DFT results

| Compound | Space group | Theory | Remark | Result |
|---|---|---|---|---|
| Fd-3m Ge(100) on Pnma YCuS2(100), fit 2 | - | r²SCAN+rVV10 | - | work of interfacial separation 0.866 J/m^2; minimum interfacial distance 2.34 Å; interfacial dipole shift 0.364 eV |
| cubic Co₂MnGe(100)/cubic MnSe(100) | - | r²SCAN+rVV10 | - | minimum interfacial distance 2.53 Å; interfacial dipole shift 0.952 eV |
| Pna21 CdP2(100) on P63mc ZnO(11-20) | - | r²SCAN+rVV10 | - | work of interfacial separation 0.869 J/m^2; minimum interfacial distance 2.35 Å; interfacial dipole shift -0.340 eV |
| Pnma Ru2Si(001) on P21/c Ca3WO6(001), fit 2 | - | r²SCAN+rVV10 | - | minimum interfacial distance 1.69 Å; interfacial dipole shift 2.41 eV |
| hexagonal NbN(101̄1)/tetragonal TaBO₄(100) | - | r²SCAN+rVV10 | this method failed a lab check: work of separation | work of interfacial separation 2.52 J/m^2 |
| CuGe2As3 | Cc | r²SCAN+rVV10 | - | bulk elastic modulus 75 GPa |
| rhombohedral RbLuO₂(0001) grown on hexagonal BN(0001) | - | r²SCAN+rVV10 with HSE06 band edges | - | hole barrier from RbLuO₂ into BN 4.46 eV; electron barrier from BN into RbLuO₂ 4.11 eV |
| cubic BaTe(100) grown on cubic NaF(100) | - | r²SCAN+rVV10 with HSE06 band edges | - | hole barrier from BaTe into NaF 4.80 eV; electron barrier from NaF into BaTe -1.99 eV |